Calculations on monoclinic Tl2GeCl4F2 [C2/m] with r2SCAN+rVV10 shifted to the HSE06 gap yield a n(589 nm) at 48° from c of 1.92, an index of refraction for b-polarized light (589 nm) of 2.00 and a RI at 589 nm (vibration direction 37° from a) of 2.05.
With r2SCAN+rVV10 shifted to the HSE06 gap, we obtain for Zr2AtCl5 [Amm2] a n (E ∥ a, λ = 589 nm) of 0.58, an index of refraction for b-polarized light (589 nm) of 1.98 and a RI at 589 nm (along c) of 2.17.
Calculations on TlMgPuO6 [P42nm] with r2SCAN shifted to the HSE06 gap yield a n_o(589 nm) of 2.57 and a RI at 589 nm (along c) of 2.64.
Calculations on K3MnCl5 [I4/mcm] with r2SCAN+U+rVV10 shifted to the HSE06 gap yield a n_o(589 nm) of 1.65 and a RI at 589 nm (along c) of 1.66.
Calculations on Li2Fe(PO4)2 [P-1] with r2SCAN+U shifted to the HSE06 gap yield a RI at 589 nm (vibration direction 30° from a) of 1.76, a n(589 nm) at 37° from c of 1.79 and a refractive index n at 54° from [010] (λ = 589 nm) of 2.90.
Calculations on tetragonal SmBi2O4Cl [P4/mmm] with r2SCAN shifted to the HSE06 gap yield a n_o(589 nm) of 2.34 and a RI at 589 nm (along c) of 2.25.
Calculations on Cd2MnS3 [Cm] with r2SCAN shifted to the HSE06 gap yield a n(589 nm) at 50° from c of 2.38, a refractive index n at 30° from [010] (λ = 589 nm) of 2.39 and a RI at 589 nm (vibration direction 29° from a) of 2.41.
With r2SCAN shifted to the HSE06 gap, we obtain for tetragonal Gd2O2(SeO4) [I-42m] a n_o(589 nm) of 1.92 and a RI at 589 nm (along c) of 1.90.